Calculated properties

amorphous oxide of In and Zn in the atomic ratio 1:1, Zn atom (neighbours O at 1.92, 1.93, 2.03 and 2.06 Å; nearest metal In at 3.12 Å), defect-free, quenched sample 7 by r²SCAN (remark: not checked against measurements; a learned potential made the glass) => initial-state Zn 1s binding-energy shift (relative to its element's mean in the defect-free film) -0.09 eV
amorphous Ga-Zn oxide (Ga:Zn = 1:5), Zn atom (bonded to 4 O; 3.86 Å from the defect) at an O vacancy holding two H (charge +2; as one H on metal and a hydroxyl; the missing O was bonded to 4 Zn; nearest metals Zn at 1.9 Å, Zn at 1.9 Å, Zn at 2.3 Å, Zn at 2.9 Å and Zn at 3.1 Å) by r²SCAN (remark: not checked against measurements; a learned potential made the glass; without the cell's charged background, about 0.2 eV higher per unit of positive charge; with the core hole its sign may differ) => initial-state Zn 1s binding-energy shift (relative to its element's mean in the defect-free film) 0.01 eV, initial-state Zn 1s binding-energy shift (relative to the same atom without the defect) 0.11 eV
amorphous mixed oxide of indium, gallium and zinc in the atomic proportions 3:1:2, Zn atom (bonded to 4 O; 4.00 Å from the defect) at an O vacancy holding one H (charge -1; as H on metal; the missing O was bonded to 1 In, 1 Ga and 2 Zn; nearest metals Ga at 2.0 Å, Zn at 2.1 Å, Zn at 2.1 Å, In at 2.5 Å and Ga at 3.3 Å) by r²SCAN (remark: not checked against measurements; a learned potential made the glass; it may ionize in a larger cell; metals trap two of the electrons, and in HSE06 such forms are almost never as stable as charge +1; without the cell's charged background, about 0.2 eV higher per unit of positive charge; with the core hole its sign may differ) => initial-state Zn 1s binding-energy shift (relative to its element's mean in the defect-free film) -0.16 eV, initial-state Zn 1s binding-energy shift (relative to the same atom without the defect) 0.04 eV
amorphous oxide of Ga and Zn in the atomic ratio 5:1, Zn atom (neighbours O at 2.01, 2.03, 2.06, 2.15 and 2.38 Å; nearest metal Zn at 2.98 Å), defect-free, quenched sample 6 by r²SCAN (remark: not checked against measurements; a learned potential made the glass) => initial-state Zn 1s binding-energy shift (relative to its element's mean in the defect-free film) -0.01 eV